* orthorhombic SrPb (space group Cmcm), r2SCAN structure, axes c < a < b: r2SCAN ballistic conductance per unit area across the (111) plane 0.229 ×10¹⁵ S/m²